Computed values

At the GGA-PBEsol level, TaNbO5 [P2/m] (+1.12% shear strain between [010] and [100]) (remark: doubtful) shows a mean electron mass of 0.41 m_e.